Computed values

| formula | space group | case | theory | remark | result |
|---|---|---|---|---|---|
| bixbyite In2O3 | - | complex formed by interstitial O and a Hf atom occupying an In lattice site, charge 0, spin 1/2, on the In site with 6 O at a mean 2.19 Å, about C1 symmetry, nucleus: In with 6 O at 2.13 to 2.27 Å, 3.11 Å from the atom with the most spin | HSE06 | this charge is never the stable one | indium-115 quadrupole coupling constant eQV_zz/h 171 MHz; EFG asymmetry (V_xx − V_yy)/V_zz 0.07; spin density integrated over the atom's Voronoi cell -0.003 electrons; local s-channel spin population (PAW-sphere projection) -0.002 electrons; PAW-sphere p spin population of the atom -0.002 electrons |
| InGaZnO4 | P2/m | complex formed by a W atom occupying an In lattice site and a Mg atom occupying a Zn lattice site, Ga and Zn ordered in rows, charge +2, spin 1/2, on the In site with 6 O at a mean 2.19 Å, about C1 symmetry, nucleus: In with 6 O at 2.13 to 2.29 Å, 3.35 Å from the atom with the most spin, mean of 2 alike | HSE06 | sensitive to the k-mesh | indium-115 quadrupole coupling constant eQV_zz/h 166 MHz; EFG asymmetry (V_xx − V_yy)/V_zz 0.44; spin density integrated over the atom's Voronoi cell 0.016 electrons; local s-channel spin population (PAW-sphere projection) 0.013 electrons; PAW-sphere p spin population of the atom 0.005 electrons; d-orbital spin population in the atom's PAW sphere 0.001 electrons |
| GaN | - | complex formed by an In atom occupying a Ga lattice site and a Ca atom occupying a Ga lattice site, charge +1, spin 1, about Cs symmetry, nucleus: In with 4 N at 2.08 to 2.12 Å, part of the defect, 4.83 Å from the atom with the most spin | r2SCAN on HSE06 geometries | - | indium-115 quadrupole coupling constant eQV_zz/h -71.0 MHz; spin density integrated over the atom's Voronoi cell 0.000 electrons |
| monoclinic HfO2 | P21/c | complex formed by a N atom occupying an O lattice site and an In atom occupying a Hf lattice site, charge +1, spin 1/2, on the O site with 3 Hf at a mean 2.08 Å, about C1 symmetry, nucleus: In with 6 O at 2.09 to 2.31 Å, part of the defect, 3.1 Å from the atom with the most spin | r2SCAN on HSE06 geometries | - | indium-115 quadrupole coupling constant eQV_zz/h 179 MHz; spin density integrated over the atom's Voronoi cell 0.000 electrons |